Crystal	Space group	Case	Method	Remark	Result
ZnMn4Hf	#216	-	PBEsol+SOC	-	density of states within about 0.4 eV of the Fermi level 1.269 states/eV per atom
PdSrAs	#109	-	HSE	-	density of states within about 0.4 eV of the Fermi level 0.354 states/eV per atom
Sc3InY2O6	#12	-	DFT-LDA	-	density of states within about 0.4 eV of the Fermi level 0.339 states/eV per atom; energy of mixing from YScO2 and InScO2 in the R-3m structure 27.73 meV/atom
chromium disulfide	#205	-	r²SCAN	-	density of states within about 0.4 eV of the Fermi level 0.145 states/eV per atom; spin polarisation near the Fermi level 21.41 %; largest spin moment on one atom 2.658 μB
Al4NiSc3	#229	-	DFT-LDA	-	density of states within about 0.4 eV of the Fermi level 0.677 states/eV per atom; highest zone-centre vibration of the computed cell 382.9 cm⁻¹
cobalt digermanide	#64	+5.4% shear deformation between [001] and [100]	AM05	-	density of states within about 0.4 eV of the Fermi level 0.468 states/eV per atom
dihafnium nitride	#136	-	r2SCAN+SOC	-	density of states within about 0.4 eV of the Fermi level 0.380 states/eV per atom
ZnAgTi4	#123	-	GGA-PBEsol	-	density of states within about 0.4 eV of the Fermi level 0.832 states/eV per atom
ZrSc2Ba3O9	#164	+1.5% isotropic strain within the (11-20) plane	DFT-LDA	-	density of states within about 0.4 eV of the Fermi level 0.815 states/eV per atom
Mo5CrV4	#38	-	GGA-PBEsol	-	density of states within about 0.4 eV of the Fermi level 0.665 states/eV per atom; shear modulus (Hill average) 92.87 GPa; Young's modulus (Hill average) 247.7 GPa; highest zone-centre vibration of the computed cell 305.5 cm⁻¹; energy of mixing from V2Cr3 and V2Mo3 in the I4/mmm structure 19.58 meV/atom; Poisson's ratio (Hill average) 0.334
Hf2TaVS4Se4	C2/m	-	MS0	-	density of states within about 0.4 eV of the Fermi level 0.272 states/eV per atom; spin polarisation near the Fermi level 71.47 %; largest spin moment on one atom 1.845 μB
Ni6Zr2HfSc3	#12	+1% isotropic strain within the (001) plane	r2SCAN+rVV10	-	density of states within about 0.4 eV of the Fermi level 0.778 states/eV per atom; energy relative to the unstrained cell 1.642 meV/atom; mean in-plane stress, positive in tension 1.650 GPa
TaNbPt4Al6	I4/mmm	-	r2SCAN+rVV10	-	density of states within about 0.4 eV of the Fermi level 0.322 states/eV per atom
Ca2MnAg3Ge4	C222	-	GGA-PBEsol	-	density of states within about 0.4 eV of the Fermi level 0.380 states/eV per atom; spin polarisation near the Fermi level 10.56 %; largest spin moment on one atom 2.884 μB; energy of mixing from CaAg2Ge2 and CaMn2Ge2 in the I4/mmm structure 17.16 meV/atom
AuLa5	#123	-	r²SCAN	-	density of states within about 0.4 eV of the Fermi level 1.358 states/eV per atom
D022 TaAl3	I4/mmm	-	DFT-LDA	-	density of states within about 0.4 eV of the Fermi level 0.182 states/eV per atom
InAlGa2P2Bi2	#38	-	GGA-PBEsol	-	density of states within about 0.4 eV of the Fermi level 0.120 states/eV per atom; shear modulus (Hill average) 25.64 GPa; Young's modulus (Hill average) 66.53 GPa; highest zone-centre vibration of the computed cell 351.4 cm⁻¹; energy of mixing from InGa3P2Bi2 and InAl3P2Bi2 in the Amm2 structure 2.102 meV/atom; Poisson's ratio (Hill average) 0.297
GaRh2Hf	#71	-	GGA-PBEsol	-	density of states within about 0.4 eV of the Fermi level 0.288 states/eV per atom
Pt6ZrSi4	#187	-	r2SCAN+rVV10	doubtful: the average over energy may be far from the value at the Fermi level itself, and can even change the other way	density of states within about 0.4 eV of the Fermi level 0.319 states/eV per atom
PtTa4	#12	-	r²SCAN	-	density of states within about 0.4 eV of the Fermi level 0.803 states/eV per atom; highest zone-centre vibration of the computed cell 188.5 cm⁻¹
rock salt yttrium monoselenide	#225	-	r²SCAN	-	density of states within about 0.4 eV of the Fermi level 0.487 states/eV per atom; highest zone-centre vibration of the computed cell 206.4 cm⁻¹
RhNb3	#223	-	DFT-LDA	-	density of states within about 0.4 eV of the Fermi level 0.912 states/eV per atom
SrNi2Ge2	Fmmm	-	r²SCAN	-	density of states within about 0.4 eV of the Fermi level 0.596 states/eV per atom; highest zone-centre vibration of the computed cell 251.4 cm⁻¹
La3PSe2	#12	-	vdW-DF-C09	-	density of states within about 0.4 eV of the Fermi level 0.478 states/eV per atom